According to rMS-RPBEl, Ag3Te2 (P-3m1) has a calculated E_gap of 0.0 eV.

At the HSEsol level, La3Ga2 (I4/mmm) (on the lattice of La3Cd2) shows a calculated E_gap of 0.0 eV.